Computed values

PBEsol predicts that Sc₃BiO₆ (R3) has a lattice constant a of 5.499 Å and a lattice constant c of 14.35 Å.